Simulation summary

Si5C3Ge2 in Imm2; HSE06; computed bandgap energy 0.00 eV
BaAgBi in P-6m2; SCAN; computed bandgap energy 0.00 eV
SrSiO3 in Pm-3m, -2.4% uniaxial strain along [110]; RS-DDH; computed bandgap energy 5.55 eV
NbCoPdSi2 in I-4m2; r2SCAN; computed bandgap energy 0.00 eV